We ran MACE-MPA-0 (machine-learned potential) on HfCaSi2 [Amm2] and found that its lowest zone-center optical phonon frequency (negative if imaginary) is 144.6 cm⁻¹. We ran PET-MAD-S 1.6 (machine-learned potential) on Pb2Cd2CuAu [F222] and found that its lowest zone-center optical phonon frequency (negative if imaginary) is 37.70 cm⁻¹. We ran DFT (PBEsol) on Sn2GeSi [P3m1] and found that its lowest zone-center optical phonon frequency (negative if imaginary) is 37.40 cm⁻¹. We ran DFT (PBEsol) on Cs2GeCS [P-6m2] and found that its lowest zone-center optical phonon frequency (negative if imaginary) is -27.63 cm⁻¹.